Crystal  Space group  Method  Density of states within about 0.4 eV of the Fermi level [states/eV per atom]  Spin polarisation near the Fermi level [%]  Largest spin moment on one atom [μB]
Fe3Co3Ni4  P3m1  r2SCAN  0.792  -66.76  2.725